Relaxed structures from a DFT study of these cases:
- an Al dangling bond (backed by three N) with Zn in place of the Al near the interface of Si3N4 on the polar faces of Al0.25Ga0.75N
- an Al dangling bond (backed by three N) near the interface of Si3N4 on the polar faces of Al0.25Ga0.75N

They can include metastable forms and reference structures, such as a clean host or a free molecule. Learned potentials proposed many of the starting structures, and made any amorphous part.

A periodic cell (Al19Ga55H20N146Si50Zn, charge -1, net moment 1 μB), relaxed in HSE06:
291
Lattice="11.4786 0 0 -0.4415 11.4701 0 -0.3003 -0.2072 23.7841" pbc="T T T"
H 7.306 10.318 0.015
N 10.2 1.202 0.469
N 0.041 6.633 0.528
N 9.174 4.41 0.672
N 6.994 1.981 0.791
N 3.833 2.716 0.825
N 0.752 3.523 0.83
N 6.091 5.027 0.757
N 2.126 8.902 0.841
N 10.567 9.683 0.824
N 4.307 11.077 0.766
N 1.639 0.417 0.947
N 3.103 5.808 0.949
N 8.308 7.375 0.914
N 5.247 8.043 0.91
N 7.475 10.422 1.003
Ga 8.745 2.499 1.244
Ga 10.143 7.86 1.333
Al 9.256 10.972 1.32
Ga 6.541 0.276 1.42
Ga 3.364 0.895 1.434
Al 0.409 1.679 1.354
Ga 5.69 3.191 1.394
Ga 10.953 4.873 1.391
Ga 7.835 5.576 1.438
Ga 1.791 7.052 1.371
Al 0.843 10.192 1.423
Ga 2.582 4.098 1.454
Al 4.765 6.269 1.45
Ga 6.991 8.633 1.543
Ga 3.904 9.331 1.495
N 8.797 2.518 3.246
N 9.233 10.941 3.232
N 0.364 1.759 3.266
N 5.666 3.324 3.349
N 10.968 4.849 3.301
N 10.107 7.844 3.289
N 0.867 10.08 3.326
N 6.531 0.207 3.365
N 3.498 0.957 3.377
N 2.579 4.058 3.398
N 7.829 5.55 3.358
N 4.83 6.331 3.368
N 1.738 7.115 3.364
N 6.952 8.616 3.447
N 3.902 9.324 3.417
Ga 1.691 0.451 3.924
Ga 10.105 1.246 3.945
Ga 7.003 2.015 3.93
Ga 9.207 4.29 3.95
Al 3.045 5.832 3.923
Ga 10.553 9.65 3.934
Ga 3.908 2.758 3.989
Ga 0.808 3.522 3.968
Al 6.093 5.058 3.974
Ga -0.028 6.61 3.992
Ga 8.335 7.344 3.978
Al 5.22 8.081 4.015
Al 2.144 8.857 3.999
Ga 7.459 10.438 3.972
Ga 4.35 11.147 4.038
N 3.004 5.847 5.844
N 1.701 0.466 5.889
N 10.106 1.233 5.889
N 6.994 1.961 5.895
N 3.902 2.754 5.924
N 0.78 3.546 5.916
N 9.258 4.304 5.892
N 6.113 5.046 5.855
N -0.024 6.562 5.936
N 8.341 7.363 5.908
N 5.199 8.133 5.89
N 2.171 8.855 5.896
N 10.543 9.654 5.878
N 7.43 10.459 5.917
N 4.376 11.133 5.983
Al 6.557 0.216 6.537
Ga 8.77 2.502 6.519
Ga 5.675 3.261 6.538
Ga 2.574 4.054 6.529
Al 10.989 4.804 6.527
Ga 7.881 5.56 6.501
Ga 4.779 6.323 6.519
Al 1.728 7.098 6.496
Ga 10.12 7.877 6.536
Ga 6.983 8.649 6.51
Al 3.901 9.368 6.529
Ga 9.221 10.923 6.55
Ga 3.458 0.969 6.572
Ga 0.392 1.741 6.578
Ga 0.839 10.152 6.557
N 6.55 0.219 8.435
N 8.765 2.509 8.448
N 10.993 4.796 8.412
N 7.833 5.559 8.431
N 1.732 7.099 8.381
N 6.954 8.632 8.447
N 3.93 9.333 8.415
N 3.437 1.007 8.524
N 0.429 1.702 8.535
N 5.64 3.289 8.489
N 2.622 4.012 8.476
N 4.834 6.321 8.472
N 10.111 7.912 8.469
N 0.856 10.195 8.518
N 9.225 10.919 8.488
Ga 9.207 4.311 9.035
Ga -0.035 6.603 9.032
Ga 8.322 7.364 9.021
Al 5.232 8.095 9.033
Ga 10.102 1.243 9.148
Ga 6.994 2.003 9.101
Al 3.904 2.764 9.107
Al 6.114 5.038 9.052
Ga 3.026 5.816 9.097
Ga 2.159 8.862 9.123
Ga 7.447 10.415 9.095
Ga 4.322 11.139 9.07
Al 1.73 0.458 9.204
Ga 0.849 3.518 9.166
Ga 10.569 9.699 9.194
N 6.134 5.011 10.941
N 8.347 7.385 10.928
N 5.224 8.089 10.919
N 9.982 1.286 11.05
N 3.909 2.773 11.008
N 9.193 4.322 10.957
N 2.985 5.856 11.039
N -0.02 6.665 10.951
N 4.305 11.043 11.006
N 1.798 0.382 11.098
N 7.024 1.99 11.067
N 0.845 3.6 11.11
N 2.195 8.795 11.085
N 7.453 10.399 11.051
N 10.57 9.752 11.199
Ga 10.975 4.877 11.523
Ga 6.5 0.161 11.59
Al 8.783 2.581 11.584
Ga 5.671 3.243 11.633
Ga 7.866 5.624 11.58
Ga 4.791 6.279 11.557
Ga 10.104 7.914 11.601
Ga 6.991 8.602 11.569
Al 3.938 9.266 11.602
Ga 3.513 0.968 11.684
Al 1.675 7.071 11.673
Zn 0.372 1.701 11.819
Ga 2.59 4.067 11.778
Ga 9.163 11.044 11.761
Ga 0.954 10.129 11.867
H 3.934 1.19 13.323
N 6.088 -0.036 13.412
N 8.909 2.955 13.396
N 10.784 5.205 13.457
N 8.072 5.776 13.499
N 5.01 6.103 13.457
N 9.986 7.819 13.499
N 6.974 8.277 13.459
N 1.387 7.148 13.552
N 4.054 8.679 13.562
N 5.567 3.154 13.716
N 2.949 4.282 13.66
N 8.993 0.009 13.83
N 1.58 9.822 13.828
H -0.027 4.537 13.861
Si 9.14 4.569 13.93
H 4.263 9.614 13.944
H 6.536 3.382 13.955
Si 8.391 7.414 14.005
Si 5.485 7.61 14.042
Si -0.223 6.84 14.11
Si 4.551 4.648 14.206
H 0.439 2.649 14.278
Si 2.379 8.339 14.315
Si 5.511 1.315 14.373
H 9.294 10.988 14.368
Si 6.93 11.197 14.496
Si 8.795 1.725 14.566
N 0.543 3.374 15.001
N 7.2 1.389 15.123
Si 2.166 3.895 15.112
Si 0.882 10.602 15.101
N 1.5 0.808 15.365
N 10.661 10.641 15.537
N 9.198 4.328 15.601
N 3.354 2.729 15.703
N 8.457 7.858 15.717
N 4.623 0.443 15.76
N 10.067 1.838 15.77
N 5.68 7.648 15.759
N 6.569 10.176 15.796
N 4.692 4.824 15.944
N -0.392 6.791 15.868
Si 10.602 3.454 16.015
N 2.798 8.041 16.013
Si -0.125 0.806 16.119
Si 3.002 1.168 16.138
H 9.058 5.125 16.204
N 1.935 5.241 16.252
Si 7.023 8.589 16.287
Si 9.8 7.586 16.745
Si 4.363 7.925 16.749
Si 4.52 3.331 16.828
N 1.281 10.036 16.751
Si 5.247 10.863 16.767
H 6.373 2.02 16.889
Si 3.432 5.385 17.048
Si 0.482 5.746 16.999
Si -0.369 10.203 17.152
Si 2.501 9.162 17.439
N 4.234 9.568 17.388
N 11.058 4.209 17.461
N 5.671 2.34 17.565
H 6.802 6.054 17.696
N 2.571 1.353 17.786
N 10.301 8.914 17.793
N -0.161 0.318 17.855
N 9.395 6.435 17.942
N 6.835 0.117 18.029
N 4.044 6.694 17.95
N 7.076 8.765 18.006
N 3.491 3.998 18.056
H 2 0.624 18.184
N 0.597 6.74 18.438
H 8.75 2.141 18.492
Si 7.925 5.996 18.646
Si 7.358 10.358 18.725
Si 2.663 2.728 18.789
Si 10.054 3.89 18.898
Si 5.9 1.278 18.996
N 9.637 2.209 18.982
N 8.348 4.432 19.194
Si 10.562 6.513 19.224
N 2.099 8.843 19.182
Si 10.354 0.685 19.271
N 8.967 10.671 19.355
Si 10.102 9.298 19.487
Si 6.494 8.124 19.565
Si 4.264 6.277 19.665
N 4.973 -0.062 19.808
N 1.29 3.03 19.82
Si 1.596 7.263 19.781
N 10.922 4.977 19.929
N 3.797 2.298 19.983
N 5.416 4.907 20.025
N 2.555 5.859 20.125
N 7.491 6.861 20.1
N 4.887 7.924 20.117
N 6.385 2.486 20.212
N 9.892 7.774 20.169
N 6.631 9.753 20.167
Si 7.097 4.054 20.286
N 2.131 0.317 20.36
N -0.033 9.889 20.441
Si 1.712 10.061 20.42
Si 1.117 4.657 20.462
Si 3.764 0.734 20.65
Si 4.885 3.368 20.604
Si 4.777 9.743 20.646
Si 1.122 1.6 20.901
N 10.982 0.936 20.995
H -0.389 10.704 20.953
Si 8.686 7.373 21.316
H 0.145 8.22 21.346
N 0.691 7.361 21.396
N 3.136 9.888 21.515
Si 7.256 10.09 21.763
N 8.37 0.273 22.021
N 7.344 4.319 22.027
N 0.766 4.827 22.177
N 9.539 6.028 22.21
N 8.192 8.74 22.172
N 5.526 10.148 22.25
N 4.062 0.939 22.328
N 4.506 3.641 22.262
H 7.568 0.818 22.353
Si 9.809 1.252 22.375
N 1.663 2.297 22.389
N 10.105 3.032 22.38
H 5.463 6.136 22.386
Si -0.172 6.238 22.49
Si 8.954 4.403 22.683
Si 5.761 4.746 22.786
Si 4.048 10.827 22.8
Si 3.418 2.412 22.89
Si 0.365 3.348 22.892
H 1.895 8.685 23.606
H 10.221 9.46 23.586
H 7.955 7.334 23.689
H 4.976 7.889 23.675

A periodic cell (Al19Ga55H20N146Si50Zn, charge -2), relaxed in HSE06:
291
Lattice="11.4786 0 0 -0.4415 11.4701 0 -0.3003 -0.2072 23.7841" pbc="T T T"
H 7.308 10.313 0.009
N 10.202 1.201 0.464
N 0.042 6.633 0.525
N 9.174 4.41 0.668
N 6.995 1.981 0.78
N 3.833 2.716 0.822
N 0.753 3.524 0.827
N 6.093 5.027 0.755
N 2.129 8.9 0.833
N 10.569 9.683 0.816
N 4.308 11.076 0.762
N 1.642 0.416 0.937
N 3.106 5.808 0.937
N 8.31 7.375 0.909
N 5.249 8.042 0.904
N 7.477 10.421 0.996
Ga 8.745 2.499 1.242
Al 0.412 1.678 1.349
Ga 10.146 7.859 1.331
Al 9.258 10.971 1.315
Ga 6.543 0.276 1.415
Ga 3.366 0.894 1.432
Ga 5.691 3.19 1.391
Ga 10.954 4.873 1.388
Ga 7.836 5.576 1.436
Al 4.766 6.269 1.449
Ga 1.794 7.051 1.368
Al 0.846 10.191 1.416
Ga 2.584 4.1 1.452
Ga 6.992 8.633 1.54
Ga 3.906 9.33 1.491
N 8.798 2.518 3.239
N 9.236 10.94 3.223
N 0.368 1.758 3.257
N 5.669 3.325 3.342
N 10.971 4.849 3.294
N 10.11 7.841 3.282
N 0.873 10.077 3.316
N 6.534 0.207 3.355
N 3.503 0.957 3.371
N 2.583 4.06 3.392
N 7.83 5.55 3.353
N 4.831 6.331 3.365
N 1.742 7.113 3.356
N 6.954 8.615 3.441
N 3.907 9.322 3.41
Ga 1.696 0.45 3.921
Ga 10.108 1.246 3.938
Ga 7.004 2.014 3.929
Ga 9.21 4.291 3.947
Al 3.048 5.831 3.929
Ga 10.557 9.649 3.928
Ga 3.911 2.759 3.988
Ga 0.811 3.522 3.966
Al 6.095 5.058 3.974
Ga -0.024 6.607 3.991
Ga 8.336 7.344 3.978
Al 5.224 8.081 4.017
Al 2.149 8.854 3.996
Ga 7.461 10.438 3.969
Ga 4.355 11.146 4.036
N 3.009 5.846 5.845
N 1.708 0.465 5.876
N 10.109 1.233 5.876
N 6.994 1.959 5.887
N 3.906 2.757 5.918
N 0.785 3.546 5.907
N 9.263 4.308 5.883
N 6.117 5.046 5.853
N -0.016 6.558 5.929
N 8.341 7.363 5.902
N 5.205 8.133 5.889
N 2.18 8.85 5.886
N 10.548 9.649 5.864
N 7.433 10.459 5.907
N 4.384 11.129 5.977
Al 6.564 0.215 6.543
Ga 8.771 2.504 6.511
Ga 5.679 3.261 6.542
Ga 2.575 4.052 6.538
Al 10.994 4.801 6.531
Ga 7.885 5.56 6.505
Ga 4.784 6.324 6.526
Al 1.733 7.097 6.502
Ga 10.124 7.87 6.532
Ga 6.989 8.652 6.519
Al 3.906 9.367 6.534
Ga 0.846 10.149 6.548
Ga 9.226 10.921 6.543
Ga 3.467 0.969 6.568
Ga 0.397 1.74 6.571
N 6.565 0.218 8.437
N 8.762 2.517 8.428
N 11 4.786 8.413
N 7.835 5.56 8.431
N 1.737 7.1 8.383
N 3.937 9.334 8.416
N 3.454 1.01 8.51
N 0.437 1.696 8.514
N 5.645 3.292 8.489
N 2.622 4.009 8.481
N 4.837 6.325 8.475
N 10.115 7.896 8.454
N 6.962 8.639 8.453
N 0.868 10.191 8.493
N 9.237 10.914 8.468
Ga 9.211 4.308 9.039
Ga -0.03 6.594 9.037
Ga 8.327 7.365 9.025
Al 5.239 8.101 9.043
Ga 10.105 1.244 9.131
Ga 7.004 2.003 9.108
Al 3.909 2.765 9.109
Al 6.117 5.041 9.057
Ga 3.026 5.814 9.106
Ga 2.161 8.869 9.138
Ga 7.473 10.424 9.123
Ga 4.335 11.14 9.076
Al 1.741 0.455 9.183
Ga 0.848 3.494 9.193
Ga 10.581 9.688 9.177
N 6.134 5.017 10.943
N 8.348 7.385 10.93
N 5.234 8.096 10.927
N 1.836 0.373 11.049
N 9.964 1.309 11.002
N 3.916 2.777 11.009
N 9.191 4.326 10.961
N 2.986 5.851 11.046
N -0.013 6.646 10.955
N 4.334 11.045 11.011
N 7.022 1.998 11.071
N 0.839 3.558 11.136
N 2.198 8.801 11.095
N 10.595 9.721 11.148
N 7.504 10.414 11.076
Ga 10.984 4.854 11.527
Ga 6.536 0.158 11.606
Al 8.786 2.58 11.585
Ga 5.674 3.249 11.637
Ga 7.868 5.628 11.582
Ga 4.792 6.284 11.559
Ga 10.113 7.912 11.59
Ga 7.009 8.623 11.577
Al 3.939 9.272 11.605
Ga 3.522 0.966 11.657
Al 1.676 7.076 11.675
Ga 2.577 4.053 11.782
Ga 9.28 11.081 11.813
Ga 0.93 10.17 11.885
Zn 0.346 1.58 11.965
H 3.961 1.211 13.339
N 6.077 -0.037 13.422
N 8.89 2.957 13.406
N 10.78 5.202 13.463
N 8.069 5.781 13.503
N 5.003 6.107 13.461
N 9.988 7.819 13.495
N 6.973 8.276 13.466
N 1.389 7.148 13.559
N 4.057 8.678 13.571
N 5.557 3.17 13.711
N 2.941 4.28 13.667
N 1.599 9.823 13.845
N 8.952 0.034 13.893
H -0.034 4.532 13.867
Si 9.134 4.569 13.932
H 4.264 9.616 13.948
H 6.526 3.387 13.96
Si 8.393 7.418 14.003
Si 5.484 7.611 14.044
Si -0.224 6.838 14.107
Si 4.544 4.65 14.203
H 0.423 2.638 14.278
Si 2.381 8.341 14.321
Si 5.467 1.316 14.36
H 9.271 11.008 14.39
Si 6.903 11.218 14.527
Si 8.767 1.731 14.587
N 0.534 3.364 15.008
N 7.156 1.413 15.143
Si 2.157 3.885 15.114
Si 0.864 10.613 15.086
N 1.488 0.81 15.394
N 9.194 4.337 15.605
N 10.648 10.64 15.55
N 3.348 2.721 15.71
N 8.457 7.867 15.719
N 4.602 0.431 15.773
N 10.041 1.845 15.803
N 5.678 7.643 15.766
N 6.544 10.176 15.809
N 4.686 4.821 15.946
N -0.394 6.794 15.871
Si 10.594 3.456 16.019
N 2.796 8.031 16.023
Si -0.143 0.808 16.117
Si 2.991 1.16 16.153
H 9.06 5.14 16.201
N 1.929 5.233 16.258
Si 7.018 8.592 16.285
Si 9.8 7.593 16.745
Si 4.516 3.328 16.827
Si 4.361 7.921 16.755
N 1.276 10.036 16.751
Si 5.227 10.859 16.773
H 6.354 2.007 16.874
Si 3.428 5.382 17.048
Si 0.477 5.746 16.998
Si -0.367 10.207 17.156
Si 2.492 9.159 17.435
N 4.227 9.56 17.404
N 11.049 4.214 17.466
N 5.666 2.335 17.565
H 6.796 6.058 17.698
N 2.567 1.351 17.804
N 10.303 8.916 17.8
N -0.164 0.319 17.865
N 9.39 6.442 17.943
N 6.832 0.114 18.034
N 4.043 6.687 17.955
N 7.076 8.762 18.009
N 3.49 3.997 18.061
H 1.96 0.64 18.18
N 0.595 6.737 18.442
H 8.767 2.138 18.458
Si 7.922 6 18.645
Si 7.355 10.356 18.724
Si 2.657 2.731 18.793
Si 10.049 3.891 18.899
Si 5.904 1.278 18.992
N 9.628 2.21 18.992
N 8.342 4.435 19.192
Si 10.557 6.516 19.222
N 2.092 8.842 19.186
Si 10.349 0.685 19.273
N 8.961 10.67 19.363
Si 10.1 9.3 19.489
Si 6.49 8.123 19.564
Si 4.26 6.276 19.665
N 4.97 -0.056 19.81
N 1.279 3.032 19.82
Si 1.592 7.263 19.782
N 10.914 4.98 19.933
N 3.779 2.308 20.001
N 5.414 4.909 20.029
N 2.551 5.858 20.129
N 7.488 6.861 20.102
N 4.884 7.923 20.12
N 6.378 2.489 20.21
N 9.89 7.775 20.173
N 6.625 9.753 20.167
Si 7.093 4.056 20.283
N 2.127 0.316 20.367
N -0.037 9.889 20.45
Si 1.708 10.06 20.421
Si 1.109 4.659 20.46
Si 3.76 0.738 20.65
Si 4.881 3.37 20.605
Si 4.774 9.745 20.643
Si 1.119 1.601 20.901
N 10.979 0.936 20.998
H -0.392 10.705 20.96
Si 8.683 7.374 21.314
H 0.144 8.222 21.348
N 0.689 7.362 21.4
N 3.134 9.887 21.516
Si 7.253 10.091 21.76
N 8.367 0.274 22.023
N 7.344 4.318 22.024
N 0.763 4.828 22.175
N 9.536 6.03 22.211
N 8.188 8.741 22.171
N 5.524 10.15 22.248
N 4.061 0.939 22.328
N 4.507 3.643 22.265
H 7.568 0.815 22.366
Si 9.808 1.252 22.374
N 1.662 2.3 22.388
N 10.103 3.033 22.378
H 5.466 6.137 22.386
Si -0.175 6.239 22.489
Si 8.953 4.403 22.681
Si 5.762 4.747 22.785
Si 4.046 10.828 22.799
Si 3.417 2.413 22.887
Si 0.363 3.349 22.89
H 1.899 8.681 23.598
H 10.222 9.458 23.579
H 7.957 7.334 23.685
H 4.978 7.886 23.669
